- Hf2ZrCo2Si3 (No. 63), neutral missing silicon atom (next to 3 Co, 4 Hf, 1 Si and 1 Zr), periodic cell with 48 atoms: r2SCAN average outward movement of the atoms coordinating the defect site -0.044 Å, maximum atomic displacement in the host lattice 0.249 Å
- Ga2Al5As4Sb3 (R3m), neutral Sb vacancy (site 3 of 3), 42-atom cell: r2SCAN average outward movement of the atoms coordinating the defect site -0.272 Å, maximum atomic displacement in the host lattice 0.521 Å
- Pb5CdS3Se3 (No. 25), neutral missing lead atom (site 4 of 5), periodic cell with 24 atoms: r2SCAN average outward movement of the atoms coordinating the defect site 0.152 Å, maximum atomic displacement in the host lattice 0.299 Å
- Au3Sb2 (No. 14), neutral antimony on the gold site (4-fold site), periodic cell with 30 atoms: PBEsol average outward movement of the atoms coordinating the defect site 0.154 Å, maximum atomic displacement in the host lattice 1.035 Å
- Ti2TaW2N5 (No. 156), neutral missing tungsten atom (site 2 of 2), periodic cell with 40 atoms: r2SCAN average outward movement of the atoms coordinating the defect site 0.074 Å, maximum atomic displacement in the host lattice 0.181 Å
- Sr3LaFe4O12 (No. 229), neutral missing oxygen atom, periodic cell with 40 atoms: r2SCAN average outward movement of the atoms coordinating the defect site 0.048 Å, maximum atomic displacement in the host lattice 0.269 Å
- MoPt6Ni5 (No. 65), neutral missing platinum atom (next to 2 Mo, 6 Ni and 4 Pt), periodic cell with 36 atoms: r2SCAN average outward movement of the atoms coordinating the defect site -0.079 Å, maximum atomic displacement in the host lattice 0.111 Å
- Pb4SnZnTe6 (No. 1), neutral tin on the lead site (site 4 of 4), periodic cell with 36 atoms: PBEsol average outward movement of the atoms coordinating the defect site -0.033 Å, maximum atomic displacement in the host lattice 0.057 Å
- YRhPtSi2 (No. 119), neutral missing silicon atom, periodic cell with 25 atoms: r2SCAN average outward movement of the atoms coordinating the defect site 0.014 Å, maximum atomic displacement in the host lattice 0.052 Å
- TiV2MoN4 (No. 156), neutral missing molybdenum atom, periodic cell with 32 atoms: r2SCAN average outward movement of the atoms coordinating the defect site 0.079 Å, maximum atomic displacement in the host lattice 0.235 Å
- Fr5HF4 (No. 87), neutral missing fluorine atom, periodic cell with 30 atoms: HSE06 average outward movement of the atoms coordinating the defect site 0.135 Å, maximum atomic displacement in the host lattice 0.151 Å
- KLaGeS4 (No. 4), neutral germanium on the sulfur site (site 4 of 4), periodic cell with 28 atoms: r2SCAN average outward movement of the atoms coordinating the defect site -0.331 Å, maximum atomic displacement in the host lattice 0.508 Å